Computed values

When ErTiO3Cl (C2/m) is calculated with HSE (remark: 4f levels left out), the calculated least direct gap is 4.92 eV. When a (001) slab of iron aluminum silicide Fe5Al4Si (P4/mmm) is calculated with r²SCAN, the surface energy is 2.37 J/m². We ran HSE06+D3 on the zinc indium tin phosphide ZnIn2SnP4 (I-42m) and found that its calculated band gap is 1.69 eV. We ran r²SCAN on a (100) slab of cadmium zinc oxide Cd2ZnO3 (Cmc21) and found that its surface energy is 1.01 J/m². We ran r2SCAN+rVV10, against HSE06's band edges on Tl on Zn's site in CdZn2Se3 (Cc) and found that its defect's donor level, below the conduction-band bottom is 0.59 eV, its defect's deepest level, from the nearer band edge is 0.59 eV, its peak of the defect's emission is 1.02 eV and its defect's classical barrier to capture is 0.57 eV. We ran GGA-PBEsol on the hafnium vanadium germanide HfVGe (P4/nmm) and found that its energy of formation is -0.68 eV per atom. When a (001) slab of Ba3AgSn3 intermetallic (Imm2) is calculated with the study of adsorption in HSE06 (starting from r2SCAN+rVV10's structures), the adsorption energy of COOH by HSE06 is -1.26 eV. When the Ag2HgGeTe2S2(110) surface (C2) is calculated with r²SCAN, the surface energy is 0.17 J/m². When the barium cerium oxide Ba6CeO8 (Fm-3m) is calculated with DD-r2SCANH with spin-orbit coupling, the calculated band gap is 5.26 eV. When the (0001) surface of Ba7CaPt8Te8O48 (P312) is calculated with r²SCAN, the surface energy is 0.90 J/m². When the tantalum ruthenium boride Ta3Ru5B2 (P4/mbm) is calculated with r²SCAN, the net moment is 0.00 μB per atom. We ran r²SCAN on a (0001) slab of scandium magnesium nitride Sc2MgN (P63/mmc) and found that its surface energy is 1.07 J/m².